Simulation summary

At the r2SCAN+rVV10//rev-vdW-DF2 level, the elementary step MoOCl3* → MoCl3* + O* on CH3-covered Mo(110) with 7.1 preadsorbed CH3 per nm² (1.12 nm² cell) (remark: the same calculation in rev-vdW-DF2 missed its lab check on clean surfaces' barriers; the saddle has no imaginary mode on a rigid slab; the layer rearranges into a higher form than its reference, and a lower one may exist; further bonds break past the saddle) shows an apparent activation barrier, referenced to the gas-phase reactant of -2.62 eV and a change in transition-state energy from the clean surface, with both energies relative to the gas of 2.57 eV.

According to PBEsol on HSE06 geometries, a Mn-for-Mg substitution (Mn_{Mg}) in B1 MgO (charge +2, spin 3/2, about Oh symmetry, nucleus: Mg with 6 O at 2.06 to 2.13 Å, 3.0 Å from the atom with the most spin, mean of 12 alike) (remark: the isotropic part lacks core polarization) has a ²⁵Mg Fermi contact term a_iso of -0.72 MHz and an anisotropic ²⁵Mg hyperfine coupling constant b (A∥ = a + 2b) of -0.21 MHz.

At the harmonic transition-state theory on rev-vdW-DF2 level, the surface reaction Al(CH3)3(ad) → Al(CH3)2(ad) + CH3(ad) on Al-terminated Al3Ta(110) after deposition of 17.2 Al atoms/nm² (1.4 nm² cell) (remark: this method missed its lab check on clean surfaces' barriers; the surface itself rearranges) shows a log10 kf(200 °C) in s⁻¹ of 10.1, a log10 kf(300 °C) in s⁻¹ of 10.5, a log10 kf(400 °C) in s⁻¹ of 10.8, a 300 °C reverse rate constant per site at unit coverages, log10(k/s⁻¹) of 10.7 and a log10 γ at 300 °C, γ = reaction probability per gas-surface collision of -0.5.

At the PBEsol (partly with r2SCAN force constants) + T-matrix level, a Ni interstitial defect (Ni_{i}) in w-AlN (charge +1, 1 unpaired electron) (remark: not checked against measurements; the defect's scattering is probably a little low; a charged defect's resonance can depend on the cell's size; leaves out scattering by the defect's spin or reorientation; sensitive to a small gap between the defect's levels) shows a minimum resonant phonon-scattering frequency, sharp or broad, from the phase shifts δ(ω) of 2.3 THz.

According to HSE06, Al on Si's site next to Si on Hf's site in HfSiO4 (space group I41/amd) (charge -2, spin 1/2, about C1 symmetry, nucleus: O with 1 Si at 1.60 Å and 1 Hf at 2.14 Å, 2.42 Å from the atom with the most spin) has an a_iso(¹⁷O) of -90.9 MHz, an anisotropic part b of the ¹⁷O hyperfine interaction (A∥ = a_iso + 2b) of -7.42 MHz, a quadrupolar coupling constant χ of oxygen-17 of 2.66 MHz, an asymmetry parameter of the electric-field-gradient (EFG) tensor of 0.82, a Voronoi atomic spin population ρ of 0.063 electrons and a l = 0 projected spin population in the atom's PAW sphere of 0.010 electrons.

At the PBEsol ΔSCF on r2SCAN+rVV10 geometries level, a P atom (bonded to 3 H, and to Zr of the surface) of intact adsorbed PH3 on clean m-ZrO2(-111) (coverage 0.75 per nm²) (remark: not checked against measurements) shows a P 2p3/2 CLS relative to P coordinated to 3 H in an isolated PH3 molecule of -0.59 eV.

At the r2SCAN+rVV10 on rescaled r2SCAN geometries level, a C interstitial defect (C_{i}) in RuO2 (space group P4_2/mnm) (most stable site, C taken from CH4 with release of H2) (remark: not checked against measurements; run without spin, though r2SCAN would give the crystal moments) shows a solution energy without ZPE correction of 3.88 eV and an E_sol incl. r2SCAN ZPE of 3.38 eV.

According to HSE06, the Si vacancy near the interface of an Al2O3 layer on 4H-SiC(0001) (5.9 Å into the 4H-SiC from interface 1, the Si face, (0001), of 4H-SiC against Al2O3, at a site bonded to 4 C) (remark: one site in one model; the defect moves or rebonds away from this site; this method missed its lab check) has a defect level (+2/+1) above EV of 4H-SiC of 1.37 eV, an energy of the 4H-SiC CBM above the +2/+1 transition level of 1.77 eV, a trap energy ET − EV for the +2/+1 transition, with respect to the a-Al2O3 valence band of 2.86 eV, a trap level (+2/+1) below EC of a-Al2O3 of 2.58 eV, a defect level (+1/0) above EV of 4H-SiC of 2.04 eV and an energy of the 4H-SiC CBM above the +1/0 transition level of 1.10 eV.

According to PBEsol ΔSCF on r2SCAN+rVV10 geometries, a C atom (in C11H20O2; bonded to 3 H and C; one of 6 alike) of reacted 2,2,6,6-tetramethyl-3,5-heptanedione (enol) (inserted into a surface Si-N bond) on amorphous Si3N4 with areal densities of 4.3 × 10¹⁴ NH2/cm² and 4.3 × 10¹⁴ NH/cm² (coverage 0.43 per nm²) (remark: its lab check passed, but had no case like this; one small patch, and a learned potential made the glass; the surface is metastable, as it has a lower form; other products may be lower) has a C 1s binding energy (referenced to the vacuum level of the adsorbate-free surface, calibrated to one measured line) of 288.60 eV.

At the r2SCAN ΔSCF on r2SCAN+rVV10 geometries level, a surface O atom (bonded to 2 Al; 4.9 Å below the adsorbate-free surface's top heavy atom) beside reacted ZrCp(NMe2)3 (turned into C11H24N3Zr (with H from the slab, on O)) on amorphous Al2O3 with 7.2 OH per nm² (coverage 0.45 per nm²) (remark: its lab check passed, but had no case like this; one small patch, and a learned potential made the glass; the surface is metastable, as it has a lower form; other products may be lower) shows an O 1s binding energy (referenced to the vacuum level of the adsorbate-free surface, calibrated to one measured line) of 534.59 eV, a ΔEB(O 1s) relative to the substrate line of -1.44 eV, an initial-state O 1s chemical shift referenced to the substrate signal of -1.33 eV and an O 1s core-level shift from the substrate line (final-state part only) of -0.11 eV.

According to r2SCAN+rVV10, the reaction H(surface) + HCl(g) → Cl(surface) + H2(g) on diamond(111), with one H on each top C atom, after replacing 18.3 H per nm² by Cl (0.88 nm² cell) (remark: this method missed its lab check on metals; a rebuilt layer, which a real surface needn't reach) has a mean energy of reaction for building up this coverage from zero of 2.09 eV and a ΔEr averaged over the coverage interval starting at 13.7 nm⁻² and ending at this coverage of 2.04 eV.

At the HSE06 on r2SCAN geometries level, diamond (space group Fd-3m) doped with 1.56 at.% substitutional antimony on carbon sites (2.8×10²¹ atoms/cm³) (periodic array of neutral dopants, at the undoped r2SCAN lattice, no spin-orbit coupling) (remark: this method missed its lab check) shows an electron conductivity effective mass of 0.436 m_0 and a bare plasma energy of 2.96 eV.

According to HSE06 on r2SCAN geometries, an O atom (bonded to 2 Ga and 1 Zn; to 2 Ga and 2 Zn without the defect; 2.79 Å from the defect) at an O vacancy holding one H (charge -1; as H on metal; the missing O was bonded to 1 Ga and 2 Zn; nearest metals Ga at 1.7 Å, Zn at 2.0 Å, Zn at 2.3 Å, Zn at 2.8 Å and Ga at 3.6 Å) in amorphous oxide of Ga and Zn in the atomic ratio 1:1 (remark: such values missed their lab check; a learned potential made the glass; it may ionize in a larger cell; metals trap two of the electrons) has a ¹⁷O quadrupole coupling C_Q (eQV_zz/h) of 5.59 MHz.

At the r2SCAN level, a Zn atom (bonded to 4 O; 3.40 Å from the defect) at an O vacancy (charge +2; the missing O was bonded to 2 In and 2 Zn; nearest metals In at 2.4 Å, In at 2.5 Å, Zn at 2.6 Å, Zn at 2.6 Å and Zn at 3.4 Å) in amorphous oxide of In and Zn in the atomic ratio 1:5 (remark: such values missed their lab check; a learned potential made the glass) shows a ⁶⁷Zn quadrupole coupling C_Q (eQV_zz/h) of 18.8 MHz and an EFG tensor asymmetry of 0.63.

At the PBEsol on r2SCAN geometries level, vacancy-assisted Ge migration in ZrC (space group Fm-3m) (on C's site, paired with a vacancy of C) (remark: not checked against measurements; activation energies built on it missed their lab check) shows a migration barrier in all three dimensions of 2.98 eV and a maximum saddle-point energy of the dopant-moving jumps, with the lowest dopant–vacancy pair as zero of 2.93 eV.

At the RPBE//r2SCAN+rVV10 level, the reaction CoCl* + F* + SiCl4(g) → CoCl2* + SiFCl3(g) at a top Co atom (originally bonded to 5 F) on CoF2(110) facet (1.25 nm² cell) (remark: not checked against measurements; a structure isn't fully relaxed; its electronic state is in doubt) shows a reaction energy ΔE for taking up the ligand of -0.49 eV.

According to r2SCAN+rVV10, the reaction Ge-Se + H2O → Ge-OH + H-Se of one molecule with one Ge-Se bond in amorphous GeSe2 (at one 2.41 Å bond picked for a low transition state, with the attacked Ge bonded to 4 Se, and the leaving Se to 2 Ge at an angle of 108° to the bond, in the product) (remark: a learned potential made the glass) has an interatomic distance from the attacked Ge center to the leaving-group Se of 4.32 Å, a distance between the attacked Ge and the O of the molecule of 1.80 Å, an interatomic distance between the reacting molecule's O and the migrating H of 1.84 Å and a distance of the transferred hydrogen atom from the leaving selenium atom of 1.50 Å.

According to ωB97M-V/SMD//B3LYP-D4, the second intermediate in the aqueous cleavage of the Si-Si bond of SiH2F-SiH3 (a cluster model of silicon) by F⁻ with NH4⁺ (3 further explicit waters, etchant at 1 mol/L, its parts already together, associative path; at this point: with the bond broken and a new group on the center) has a charge of the central Si in Knizia's intrinsic atomic orbital scheme of 1.45 e, a leaving-silicon IAO charge of -0.23 e and a Wiberg bond order (WBO) of the new silicon–oxygen bond of 0.41.

At the HSE06 on r2SCAN geometries level, an O atom (bonded to 1 Ga and 3 Zn at 1.87 to 2.27 Å) in amorphous oxide of Ga and Zn in the atomic ratio 1:5 (defect-free, quenched sample 5) (remark: such values missed their lab check; a learned potential made the glass) shows a ¹⁷O quadrupole coupling C_Q (eQV_zz/h) of -3.45 MHz.

At the binary-encounter-Bethe (BEB) theory on G0W0 levels//ωB97X-D3(BJ) level, gaseous SnMe3(OiPr) (name: isopropoxotrimethyltin) (remark: not checked against measurements) shows a Maxwellian electron-impact ionization rate coefficient at Te = 2 eV of 5.4e-16 m³/s, a Maxwellian electron-impact ionization rate coefficient at Te = 3 eV of 4.6e-15 m³/s, a Maxwellian electron-impact ionization rate coefficient at Te = 5 eV of 3.2e-14 m³/s and a Maxwellian electron-impact ionization rate coefficient at Te = 10 eV of 1.7e-13 m³/s.

According to DD-r2SCAN, Ta on Hf's site next to interstitial H in HfO2 (space group Pca21) (in its lowest form at each charge) (remark: the pair may not be bound; not checked against measurements) has an E(+2/0) - E_VBM of 4.17 eV, a pressure dependence of the (+2/0) level above EV, d(ET − EV)/dP of 2 meV/GPa and a pressure coefficient of the (+2/0) transition level relative to the conduction band, as depth below the CBM of 10 meV/GPa.

At the r2SCAN+rVV10 level, Ni adatom at a close-packed Ta(110) step (remark: this method missed its lab check on barriers; the program warned about an electronic state; the slab's magnetism may be an artefact) shows an upper-terrace surface diffusion activation energy, hop mechanism of 0.515 eV, an activation energy for hopping down over the step edge, starting at the upper edge of 1.235 eV, an excess energy of the hop-down transition state over the terrace-hop transition state of 0.815 eV, a descent saddle-point energy for the exchange mechanism, relative to the upper-edge adsorption site of 0.748 eV and an additional step-edge barrier for exchange descent, taken as descent saddle energy minus terrace saddle energy of 0.327 eV.

According to transition-state theory on HSE06-D3(BJ)//r2SCAN+rVV10, the reaction O-Mn(EtCp)* + H2S → O-Mn(SH)* + EtCpH (co-reactant's ligand exchange; following O-H* + Mn(EtCp)2 → O-Mn(EtCp)* + EtCpH; the grafted Mn is bonded to one O and one OH of the surface) on α-cristobalite SiO2(101) with 4.9 single silanols per nm² (1.63 nm² cell) (remark: r2SCAN+rVV10 missed its lab check on barriers; the products lie above the transition state) has a log10 r (r in s⁻¹ per free site), from the gas phase at 1 Torr and 100 °C of 2.6, a log10 r (r in s⁻¹ per free site), from the gas phase at 1 Torr and 200 °C of 2.5, a log10 r (r in s⁻¹ per free site), from the gas phase at 1 Torr and 300 °C of 2.5, a log10 r (r in s⁻¹ per free site), from the gas phase at 1 Torr and 400 °C of 2.5, a lg(k/s⁻¹), adsorbed state → TS, at 100 °C of 5.8 and a lg(k/s⁻¹), adsorbed state → TS, at 200 °C of 7.1.

At the r2SCAN level, tetragonal (P42/nmc) ZrO2 with Ge on 6.25% of the cation sites and Ti on 6.25% of the cation sites (stress-free, one quasi-random Zr28Ge2Ti2O64 cell) (remark: not checked against measurements; the tetragonal cell is distorted, and is tetragonal only on average) shows an average ion-clamped dielectric constant ε∞ of 5.08.